{"formula": "Ti(HI)(NH)I adsorbed on the N/Ti-terminated TiN(100) surface", "xc": "rev-vdW-DF2", "shortest bond from adsorbate Ti to surface N [Å]": 1.99, "shortest bond from adsorbate Ti to surface Ti [Å]": 2.81, "shortest bond from adsorbate I to surface Ti [Å]": 3.10, "shortest bond from adsorbate N to surface Ti [Å]": 2.04, "longest Ti-I bond length within the adsorbate [Å]": 2.71, "I-H bond length within the adsorbate [Å]": 1.79}